Calculated properties

At the r2SCAN-D4/SMD//B3LYP-D4 with no outer waters and a literature proton hydration energy level, the acid dissociation [Cu(CH2N5)(H2O)] ⇌ [Cu(CH2N5)(OH)]⁻ + H⁺ in water (ligand, in any protonation state: 5-aminotetrazolate) (remark: the same calculation in ωB97M-V/SMD missed its lab check; the method's mean absolute error on like measurements is 4.0 log units) shows an acidity constant pK_a at 25 °C of 6.8.
According to DLPNO-CCSD(T)/CBS//B3LYP-D4 plus ωB97M-V/SMD solvation with no outer waters and a literature proton hydration energy, the acid dissociation [CoF(H2O)5]²⁺ ⇌ [CoF(OH)(H2O)4]⁺ + H⁺ in water (remark: the same calculation in ωB97M-V/SMD missed its lab check; the method's mean absolute error on like measurements is 4.4 log units) has an acidity constant pK_a at 25 °C of -4.1.
At the ωB97M-V/C-PCM//B3LYP-D4 with no outer waters and a literature proton hydration energy level, the dissociation of [VO(C2H5NO2)(OH)2(H2O)2]⁺ into [VO2(C2H4NO2)(H2O)], 2 H2O and H⁺ in aqueous solution (ligand, in any protonation state: glycinate) (remark: the same calculation in ωB97M-V/SMD missed its lab check) shows an acidity constant pK_a at 25 °C of -6.0.
At the PBE0-D3(BJ)/SMD//B3LYP-D4 with 12 explicit outer waters level, the aqueous deprotonation step [Ni(C2H5O7P2)(H2O)4]⁻ → [Ni(C2H4O7P2)(H2O)4]²⁻ + H⁺ (ligand, in any protonation state: 1-hydroxyethane-1,1-diphosphonate) (remark: the same calculation in ωB97M-V/SMD missed its lab check; the method's mean absolute error on like measurements is 2.2 log units) shows an acidity constant pK_a at 25 °C of 8.9.
According to PBE0-D3(BJ)/SMD//B3LYP-D4 with no outer waters and a literature proton hydration energy, the aqueous equilibrium [Cr(C6H5N3)(H2O)5]³⁺ ⇌ [Cr(C6H5N3)(OH)(H2O)4]²⁺ + H⁺ (ligand, in any protonation state: benzotriazole) (remark: the same calculation in ωB97M-V/SMD missed its lab check; the method's mean absolute error on like measurements is 4.1 log units) has an acidity constant pK_a at 25 °C of -2.6.
At the LC-ωPBE-D3(BJ)/SMD//B3LYP-D4 with no outer waters and a literature proton hydration energy level, the aqueous-phase conversion of [Mn(OH)2(H2O)4]⁺ to [Mn(OH)3(H2O)3] with release of H⁺ (remark: the same calculation in ωB97M-V/SMD missed its lab check; the method's mean absolute error on like measurements is 4.1 log units) shows an acidity constant pK_a at 25 °C of 5.1.
According to r2SCAN-D4/SMD//B3LYP-D4 with 12 explicit outer waters, the aqueous reaction of [WOF5]⁻ with H2O to give [WOF5(OH)]²⁻ and H⁺ (remark: the same calculation in ωB97M-V/SMD missed its lab check; the method's mean absolute error on like measurements is 2.6 log units) has an acidity constant pK_a at 25 °C of 5.7.
At the r2SCAN-D4/SMD//B3LYP-D4 with no outer waters and a literature proton hydration energy level, [Cu(CH2N5)(H2O)5]⁺ = [Cu(CH2N5)(OH)(H2O)3] + H2O + H⁺ (aqueous) (ligand, in any protonation state: 5-aminotetrazolate) (remark: the same calculation in ωB97M-V/SMD missed its lab check; the method's mean absolute error on like measurements is 4.0 log units) shows an acidity constant pK_a at 25 °C of 4.8.
According to ωB97M-V/SMD//B3LYP-D4 with no outer waters and a literature proton hydration energy, the reaction [Ce(OH)(H2O)7]²⁺ ⇌ [Ce(OH)2(H2O)5]⁺ + H2O + H⁺ in aqueous solution (remark: this method missed its lab check; the method's mean absolute error on like measurements is 4.1 log units) has an acidity constant pK_a at 25 °C of 9.2 and a standard Gibbs free energy of reaction at 25 °C of 52.3 kJ/mol.
At the LC-ωPBE-D3(BJ)/SMD//B3LYP-D4 with no outer waters and a literature proton hydration energy level, the aqueous reaction of [Si(C6H4O2)2(OH)]⁻ with H2O to give [Si(C6H4O2)2(OH)2]²⁻ and H⁺ (ligand, in any protonation state: catecholate) (remark: the same calculation in ωB97M-V/SMD missed its lab check; the method's mean absolute error on like measurements is 4.1 log units) shows an acidity constant pK_a at 25 °C of 17.2.
According to ωB97M-V/C-PCM//B3LYP-D4 with no outer waters and a literature proton hydration energy, the aqueous equilibrium C6H7O7⁻ ⇌ C6H6O7²⁻ + H⁺ (ligand, in any protonation state: citrate) (remark: the same calculation in ωB97M-V/SMD missed its lab check) has an acidity constant pK_a at 25 °C of 4.0.
At the ωB97M-V/SMD//B3LYP-D4 with 12 explicit outer waters plus a DLPNO-CCSD(T) correction found without them level, the ionic dissociation of C2H3N3 in liquid H2O yielding C2H2N3⁻ + H⁺ (ligand, in any protonation state: 1,2,4-triazole) (remark: the method's mean absolute error on like measurements is 1.0 log units) shows an acidity constant pK_a at 25 °C of 9.3.